Computed values

We ran detailed balance with unit sticking on r²SCAN+rVV10//rev-vdW-DF2 on Ti(C6H6)2 adsorbed on an aluminum-terminated γ-TiAl(110) slab (remark: the same calculation in rev-vdW-DF2 missed its lab check on binding energies; the slab's lower magnetic state isn't used) and found that its base-10 logarithm of the desorption rate constant in s⁻¹ at 200 °C is 9.4, its base-10 logarithm of the desorption rate constant in s⁻¹ at 300 °C is 10.6 and its base-10 logarithm of the desorption rate constant in s⁻¹ at 400 °C is 11.4.
When the reaction RhH(PF3)4(g) + 2 SiH3Cl(g) → RhSi(s) + 4 PF3(g) + SiCl2(g) + 7/2 H2(g) is calculated with r²SCAN+rVV10//rev-vdW-DF2 (remark: this method missed its lab check, putting depositions too far uphill), the ΔE_elec of reaction is 2.57 eV, the ΔG at 200 °C with each gas at 1 bar is -1.46 eV, the ΔG at 300 °C with each gas at 1 bar is -2.21 eV and the ΔG at 400 °C with each gas at 1 bar is -2.95 eV.
When [Ta(C2H2O3)(OH)3(H2O)] in water (distorted octahedral, singlet, ligand bound by 1 alcohol O and 1 carboxyl O; ligand, in any protonation state: glycolate) is calculated with B3LYP-D4/C-PCM with no outer waters, the max. harmonic vib. freq. is 3822 cm-1.
We ran HSE06 on a defect pair of a H interstitial defect and Ge at the Si position in β-Si3N4 in P63/m (charge 0, spin 1/2, about Cs symmetry, nucleus: Si with 4 N at 1.71 to 1.77 Å, 2.77 Å from the atom with the most spin, mean of 2 alike) (remark: this charge is never the stable one; the isotropic part lacks core polarization) and found that its A_iso(²⁹Si) is 1.40 MHz and its ²⁹Si anisotropic hyperfine parameter b (with A∥ = a + 2b) is -1.06 MHz.
We ran optB88-vdW//rev-vdW-DF2 on the reaction SiClN(CH3)2* → N(CH3)2* + SiCl* on Si-terminated TiSi(210) (axes b < c < a) (remark: not checked against measurements) and found that its ΔE_r (each adsorbed species calculated separately) is 0.54 eV.
We ran r²SCAN+rVV10 on the reaction O-Ru(C5H5)(CO)2* + H2O → O-Ru(OH)(CO)2* + CpH (co-reactant's ligand exchange; following O-H* + RuCpEt(CO)2 → O-Ru(C5H5)(CO)2* + C2H6; the grafted Ru is bonded to one O of the surface) on low-cristobalite SiO2(101) with 4.9 single silanol groups per square nanometre (surface cell area 1.63 nm²) (remark: this method missed its lab check on barriers) and found that its energy barrier measured from the adsorbed state is 1.71 eV, its apparent activation energy (TS relative to the separated reactants) is 0.98 eV, its reverse activation barrier measured from the adsorbed final state is 0.42 eV and its overall energy barrier including desorption (largest rise from any state to a later one) is 3.13 eV.
We ran r²SCAN on an O atom (bonded to 3 Ga; 2.76 Å from the defect) at an O vacancy holding one H (charge +1; as H on metal; the missing O was bonded to 2 Ga and 1 Zn; nearest metals Zn at 1.9 Å, Ga at 2.1 Å, Ga at 2.2 Å, Ga at 3.2 Å and Zn at 3.2 Å) in gallium zinc oxide (amorphous, 1 Ga per 1 Zn) (remark: such values missed their lab check; a learned potential made the glass) and found that its ¹⁷O QCC (C_Q) is 6.29 MHz and its asymmetry parameter η of the electric field gradient tensor is 0.23.
We ran r²SCAN+rVV10//rev-vdW-DF2 on the reaction SiCl3F* → SiCl2F* + Cl* on Si-terminated C54-TiSi2(111) (remark: not checked against measurements) and found that its ΔE_r (each adsorbed species calculated separately) is -0.50 eV.
We ran PBE0-D4//rev-vdW-DF2 on the sublimation of 1/4 Ir4F20(s) to IrF5(g) (molecular solid, space group: P21/c, formula units per primitive cell: 2, packing: hypothetical, from the Rh analog) (remark: the same calculation in rev-vdW-DF2 missed its lab check on differences between like compounds) and found that its electronic energy change on sublimation (no vibrational terms) is 180.9 kJ mol⁻¹ and its enthalpy change on sublimation at 298 K is 175.5 kJ mol⁻¹.
We ran r²SCAN on cleavage on the (100) plane of Ru in Fm-3m (cut between atomic planes 1.89 Å apart) (remark: r2SCAN probably overstates the clean faces' magnetism) and found that its unrelaxed E_sep (opening δ = 0.15 Å) is 0.170 J m⁻², its unrelaxed E_sep (opening δ = 0.3 Å) is 0.601 J m⁻², its unrelaxed E_sep (opening δ = 0.45 Å) is 1.183 J m⁻², its unrelaxed E_sep (opening δ = 0.6 Å) is 1.826 J m⁻², its unrelaxed E_sep (opening δ = 0.8 Å) is 2.681 J m⁻² and its unrelaxed E_sep (opening δ = 1.05 Å) is 3.654 J m⁻².
We ran r²SCAN on r²SCAN+rVV10 geometries on a Cl atom (in Cl3Si; bonded to Si, and to Hf of the surface; one of 2 alike) of reacted SiCl4 (split into Cl3Si (on Hf and O) and Cl (on Hf)) on bare monoclinic HfO2(-111) (coverage 0.76 per nm²) (remark: other products may be lower) and found that its atoms-in-molecules (AIM) charge on Cl in the ground state is -0.73 e, its Q_Bader of Cl (final state, incl. core-hole charge) is 0.01 e, its Bader electrons gained by the adsorbate upon core-hole creation (overestimates the charge transfer) is 0.17 and its range of initial-state Cl 2p3/2 core-level shifts among like atoms (max − min) is 0.05 eV.
When interstitial N2 in amorphous Ga-Zn-O (Ga:Zn = 2:1) (at a void-edge site hosting molecular N2 at q = 0, neither N coordinated to a metal, E_F = E_C, N2 gas reference) is calculated with HISS (remark: a learned potential made the glass; not checked against measurements; without dispersion; one site in one model), the charged-state formation energy (q = 0) is 0.41 eV.
When an O atom (bonded to 3 In and 1 Ga; 3.28 Å from the defect) at interstitial H (charge -1; as a hydroxyl; nearest metals Ga at 2.4 Å, In at 2.5 Å, Ga at 2.6 Å, In at 2.6 Å and In at 2.7 Å) in indium gallium oxide (amorphous, 2 In per 1 Ga) is calculated with r²SCAN (remark: such values missed their lab check; a learned potential made the glass; metals trap two of the electrons, and in HSE06 such forms are almost never as stable as charge +1), the ¹⁷O QCC (C_Q) is -3.80 MHz and the asymmetry parameter η of the electric field gradient tensor is 0.74.
When the C adatom defect in free-standing monolayer MoS2 (2H phase) is calculated with HSE06, the stable charge state at midgap Fermi level is 0.00 e, the most positive thermodynamically stable charge is 1 e and the most negative thermodynamically stable charge is 0.00 e.
When a surface Mo atom (bonded to 10 Mo, and to Cl and W of the adsorbate; 0.1 Å above the adsorbate-free surface's top heavy atom) beside the adsorbed product of the step WCl5 → WCl4* + Cl* on uncovered (110) face of molybdenum (0.89 nm⁻² coverage) is calculated with PBEsol ΔSCF on r²SCAN+rVV10 geometries (remark: its lab check passed, but had no case like this; the product may have lower forms), the Mo 3d5/2 core-level binding energy relative to E_F (calibrated against one experimental peak) is 227.84 eV and the XPS chemical shift of Mo 3d5/2 from the substrate component is -0.05 eV.
When Ba on C's site in 4H-SiC in P63mc (on the 2b site with 4 Si neighbours at a mean 1.88 Å) is calculated with r²SCAN (remark: this charge state isn't settled), the Bader charge on Ba for defect charge state q = +4 is 1.28 e and the Bader charge on Ba for defect charge state q = +1 is 1.25 e.
We ran r²SCAN+rVV10 on P42/nmc tetragonal HfO2, Al on 6.25% of cation sites, compensating O vacancies on 1.56% of O sites (in-plane cell vectors of the polar phase's (111) plane scaled by -3% biaxial strain, own orientation of lowest energy, one special quasi-random Hf30Al2O63 cell) (remark: this method missed its lab check; the tetragonal cell is distorted, and is tetragonal only on average) and found that its energy relative to the antipolar Pbca film is -30.5 meV per formula unit.
We ran transition-state theory on optB88-vdW//r²SCAN+rVV10 on the reaction Mo(cht)(CO)3 → MoC10H8O3* (in which its C bonds to the surface's N; Mo(cht)(CO)3 = tricarbonyl(cycloheptatriene)molybdenum) on pristine (100) surface of TiN (1.16 nm² slab cell, gas phase at 10 Pa) (remark: r2SCAN+rVV10 missed its lab check on sticking probabilities; the adsorbed molecule has a nearly broken bond; with estimated vibrations) and found that its log10 k_fwd (k_fwd in s⁻¹, adsorbed reactant) at 250 °C is -0.1.
We ran GGA-PBEsol on substitutional Au in face-centered cubic Co and found that its on-site magnetic moment of the solute is 0.1 μB and its change in total magnetic moment due to the defect is -2.0 μB.
When a C atom (bonded to 2 N and C; one of 2 alike) of gaseous (N,N'-diisopropylacetamidinato)copper dimer ([Cu(iPr-amd)]2) (single molecule in vacuum) is calculated with PBEsol ΔSCF on r²SCAN+rVV10 geometries (remark: its lab check passed, but lacked some of these elements), the C 1s BE (vs. E_vac, one-point calibration to experiment) is 291.32 eV and the E_B(C 1s) − E_B(C 1s of C bonded to 4 H in gas-phase CH4) is 0.48 eV.
When cleavage fracture on (111) planes in cubic Si in Fd-3m (cleaved between atomic layers spaced 2.36 Å apart) is calculated with r²SCAN (remark: not checked against measurements), the relaxed work of separation W_sep in the 1×1 surface cell (both surfaces combined) is 3.14 J m⁻², the rigid W_sep (both faces together, unrelaxed) is 3.20 J m⁻², the ideal cleavage strength (rigid separation) is 22.3 GPa, the opening displacement at peak traction is 0.6 Å and the rigid decohesion energy per bond crossing the cleavage plane is 2.56 eV.
When ZB GaN containing germanium dopants on 12.5% of cation sites and compensating cation vacancies at a site fraction of 4.17% (zero external stress, random alloy modelled by one Ga40Ge6N48 SQS) is calculated with GGA-PBEsol (remark: not checked against measurements), the unit-cell edge length a is 4.490 Å.
When Al(CH3CH(CH2)CH3)3/RhAl(110) (Al/Rh-terminated) is calculated with rev-vdW-DF2 (remark: some starts fell apart, so it may be short-lived), the adsorption zero-point energy difference, adsorbed minus free state is -0.1 eV, the net QTAIM charge on the adsorbate is 0.02 e, the work function change upon adsorption at one adsorbate per 1.77 nm² is -0.48 eV and the highest-frequency harmonic mode of the adsorbate is 3019 cm-1.
We ran r²SCAN+rVV10 on polar Pca2₁ HfO2 containing Ba on 3.12% of cation sites together with compensating O-site vacancies on 1.56% of O sites ((001) film, -3% biaxial strain, Hf31BaO63 SQS cell, homogeneous polarization switching via Pbcm with O crossing the cation planes) (remark: not checked against measurements) and found that its ΔE_sw (switching barrier) is 118.5 meV per formula unit, its end-point energy difference of the switching path (final minus initial) at fixed dopant arrangement is -0.1 meV per formula unit and its spontaneous polarization P_s (half the switched charge along c) is 62.5 μC cm⁻².
We ran r²SCAN on HSE06 geometries on a C interstitial defect in zincblende GaAs in F-43m (defect charge +1, electron spin 1/2, point symmetry close to C_2v) and found that its integrated spin density summed over all As sites is 0.14 electrons, its integrated spin density summed over all C sites is 0.69 electrons and its integrated spin density summed over all Ga sites is 0.17 electrons.
When Zn on Ga's site in zinc-blende GaP in F-43m (in its lowest form at each charge) is calculated with r²SCAN (remark: not checked against measurements), the defect relaxation volume in charge state -1 at E_F = E_VBM is -1.3 Å³, the trace of the relaxation volume tensor for q = -1, E_F at the CBM is 1.8 Å³, the gradient of formation energy against tensile biaxial strain, (001) plane, charge -1, p-type limit (E_F at VBM) is 8 meV/% and the strain derivative of the defect formation energy under uniaxial tension along [110], charge state -1, Fermi level at the VBM is 4 meV/%.
When heavily tin-doped SiGe (F-43m, 1.5×10²¹ dopant atoms/cm³ on 6.25% of the germanium sites) (ordered alloy, periodic dopants in charge state q = 0, undoped lattice parameters from r2SCAN, w/o SOC) is calculated with LAK on r²SCAN geometries (remark: not checked against measurements), the electron–dopant scattering potential (rms matrix element × cell volume) for states 1.13 Å⁻¹ apart and 0.07 eV from the band edge is 16 eV Å³.
When SiH2N(CH3)2(a) → N(CH3)2(a) + SiH2(a) on the (110) face of CsCl-prototype RuSi terminated by both Ru and Si is calculated with r²SCAN+rVV10//rev-vdW-DF2 (remark: the same calculation in rev-vdW-DF2 missed its lab check; the saddle has no imaginary mode on a rigid slab), the activation energy from the adsorbed reactant is 1.21 eV.
We ran r²SCAN+rVV10 on HCHO adsorbed on OH-terminated amorphous Al2O3 (7.2 OH nm⁻²) (adsorbed as the whole molecule, 0.90 per square nanometre) (remark: not checked against measurements; one small patch, and a learned potential made the glass; the surface is metastable, as it has a lower form; at best metastable, as a reacted form is lower in r2SCAN+rVV10) and found that its adsorption energy (negative if bound) is -0.93 eV.
We ran PBEsol on rescaled r²SCAN geometries on cubic CoSi2 in Fm-3m (remark: not checked against measurements) and found that its bulk ballistic conductance per unit area along [110] at 300 K is 0.804 ×10¹⁵ S/m².
We ran PBEsol + dilute-defect thermodynamics with r²SCAN vibrations on interstitial Al in ScAl in Pm-3m (Al-Al dumbbell on Al's site, oriented about ⟨-111⟩) (remark: not checked against measurements) and found that its log10 of the equilibrium defect site fraction (per lattice site) at 400 °C, on-stoichiometry is -21.5, its log10 of the equilibrium defect concentration per lattice site at 400 °C with 0.2 at.% excess Al is -19.7 and its log10 of the equilibrium defect concentration per lattice site at 400 °C with 0.2 at.% excess Sc is -23.2.
When a 6-atom Pd cluster on bare β-Mo2N(001) (unreacted with the surface) is calculated with GGA-PBEsol (remark: the same calculation in r2SCAN+rVV10 missed its lab check), the energy of the heaped or upright form less the flat-lying form is 1.00 eV.